Simulation summary

r²SCAN ΔSCF on r²SCAN+rVV10 geometries predicts that a W atom (in F3W; bonded to 3 F, and to 3 N of the surface) of the adsorbed product of the step WF5* → WF4* + F* (earlier: WF6 dissociates at its bond to F) on bare (0001) face of beta-Si₃N₄ (coverage 0.67 per nm²) (remark: not checked against measurements; the surface is metastable, as it has a lower form; the product may have lower forms; less sure for a transition metal in a compound) has an initial-state contribution to the tungsten 4f7/2 chemical shift from tungsten with 6 bonded fluorine neighbours in WF₆ vapour of -2.06 eV.